Computed values

[r2SCAN+rVV10] Fm-3m PtSn2(111) on P-3m1 ThCu2P2(0001): shortest distance across = 2.48 Å, interface dipole = -0.220 eV
[r2SCAN+rVV10] ZrB12 (110) on a cubic HfO2 (110) substrate: shortest distance across = 1.43 Å, interface dipole = 2.80 eV